Simulation summary

| Formula | Case | Method | Remark | Integrated spin magnetization in the atom's Voronoi volume [electrons] |
|---|---|---|---|---|
| monoclinic HfO2 | (C_O + Sn_Hf) complex, charge -1, spin 1/2, on the O site with 4 Hf at a mean 2.20 Å, about C1 symmetry, nucleus: Sn with 5 O at 2.05 to 2.34 Å and 1 C at 2.06 Å, part of the defect, 2.06 Å from the atom with the most spin | DD-PBE0 on HSE06 geometries | this charge is never the stable one | -0.005 |